At the r²SCAN level, the (110) Cu3AsSe4 surface (No. 31) (10.1 Å slab) shows a specific surface energy of 0.32 J m⁻².
According to HSE06, BaSrZnAl (R3m) has an average DOS within approximately ±0.4 eV of the Fermi level of 0.789 states/eV per atom.
According to r²SCAN, magnesium substituting for cadmium (MgCd) in stannite Cu2CdGeTe4 (site fraction 1/4) has a unit-cell parameter a of 6.183 angstrom, a lattice parameter c of 11.97 angstrom, a ⟨d⟩ from the doped site to its 4 NNs of 2.812 angstrom and a per-atom volume change ΔV/V_0 of -0.161 %.
At the HSE03 level, SrMg6Zn4 (No. 187) shows an average DOS within approximately ±0.4 eV of the Fermi level of 0.345 states/eV per atom.
At the r²SCAN level, the (010) surface of Cd3O2Cl2 (P21/c) (10.1 Å film) shows an IP of 6.37 eV.
According to r²SCAN, ordered Mg0.5Zn0.5Te (No. 6) has an electron band mass of 0.17 m₀.
At the MS2 level, the (010) TlSbO4 surface (No. 65) (10.8 Å slab) shows an electron affinity (EA) of 6.95 eV.
At the rVV10 level, titanium substituting for copper (TiCu) in copper metasilicate (No. 51) (site fraction 1/6) (remark: not the ground state) shows a total spin moment m_s of the cell of 3 μB and a maximum spin magnetic moment on a single atom of 0.525 μB.
At the mBEEF level, the (0001) surface of Pt2Te (P63/mmc) (4.3 Å film) (remark: doubtful: it includes the strain energy of another functional's geometry) shows a specific surface energy of 2.02 J m⁻².
According to r²SCAN, Cd substituting for In (site 1 of 2) in Pt12PdIn3 (P4/mmm) (1 in 6) has a substitutional energy of 0.76 eV.
According to PBEsol, Cl substituting for B in Ni2B (I4/mcm) (1 in 8) has a substitutional energy of 3.97 eV.
According to r²SCAN, Y3PAs2 (No. 71) has a unit-cell parameter a of 4.083 angstrom, a lattice constant b of 5.780 angstrom, a lattice parameter c of 12.26 angstrom, a calculated density of 5.139 g cm⁻³, an average nearest-neighbor distance of 2.873 angstrom and a mean interatomic distance between yttrium and its 6 nearest neighbouring atoms of 2.889 angstrom.
At the r²SCAN level, a neutral indium-site vacancy (VIn) (site 2 of 2) in Sc2In3GaN6 (No. 12) (36-atom supercell) shows an average outward movement of the atoms coordinating the defect site of 0.145 angstrom.
According to RPA@r2SCAN, Zr3SnO8 (No. 121) (remark: doubtful: the cell and its end members may not have kept one structure) has a ZrO2–SnO2 mixing energy (P42/nmc endmembers as reference) of -10.22 meV per atom.
According to HSE03, a two-dimensional crystal of SrO4Cl2 has an electron affinity (EA) of 1.21 eV.
According to r²SCAN, the (100) La3RhSe2 surface (No. 139) (8.5 Å slab) has a vacuum work function of 2.75 eV.